Compound & Theory & Remark & Result \\
\hline
R-3m Bi4Se3(0001) on Cm ScAl3N4(010) [wurtzite (11-20)] & r2SCAN+rVV10 & this method failed a lab check: work of separation & work of separation per unit area 0.66 J/m^2 \\
film of orthorhombic AlInN2(010) [wurtzite (10-10)] on monoclinic ScAl3N4(010) [wurtzite (11-20)] & r2SCAN+rVV10 & - & work of separation per unit area 1.84 J/m^2; d_min (film–substrate) 1.56 Å; interface dipole 0.40 eV \\
film of hexagonal Ta3AlC2(0001) on columbite CaNb2O6(010) & r2SCAN+rVV10 & this method failed a lab check: work of separation & work of separation per unit area 2.50 J/m^2 \\
Pm-3m ThRh3(100) on P42/nmc ZrO2(001) & r2SCAN+rVV10 & this method failed a lab check: work of separation & work of separation per unit area 1.63 J/m^2 \\
film of cubic TiW(100) [bcc (100)] on monoclinic MnPS3(001) & r2SCAN+rVV10 & this method failed a lab check: work of separation & work of separation per unit area 3.00 J/m^2 \\
film of anti-ThCr2Si2-type La2BiO2(103) on cubic TiW(110) [bcc (110)] & r2SCAN+rVV10 & - & work of separation per unit area 2.27 J/m^2; d_min (film–substrate) 2.01 Å; contact potential difference (CPD) -1.11 eV \\
film of tetragonal CuInSe2(110) on cubic SiGe(110) & r2SCAN+rVV10 & - & work of separation per unit interface area 1.83 J/m^2; closest approach of atoms across the junction 2.31 Å; interface dipole -0.26 eV \\
film of rhombohedral NdAlO3(10-11) on orthorhombic RuP2(010) & r2SCAN+rVV10 & - & work of separation per unit area 0.73 J/m^2; d_min (film–substrate) 2.44 Å; interface dipole -1.41 eV \\
film of monoclinic BiSe2(10-1) on trigonal Te(10-10) & r2SCAN+rVV10 & - & work of separation per unit area 0.27 J/m^2; d_min (film–substrate) 3.06 Å; interface dipole 0.45 eV \\
film of antifluorite Ir2P(100) on fcc Th(100) & r2SCAN+rVV10 & - & work of separation per unit area 4.94 J/m^2; d_min (film–substrate) 2.63 Å; contact potential difference (CPD) 1.50 eV \\
film of δ-Ni2Si(101) on tetragonal W2B(101) & r2SCAN+rVV10 & - & work of separation per unit area 4.98 J/m^2; d_min (film–substrate) 2.06 Å; contact potential difference (CPD) 0.56 eV \\
film of tetragonal HfO2(001) on tetragonal Si3Ge(110) [diamond structure (100)] & r2SCAN+rVV10 & - & work of separation per unit area 0.86 J/m^2; d_min (film–substrate) 1.73 Å; interface dipole -0.47 eV \\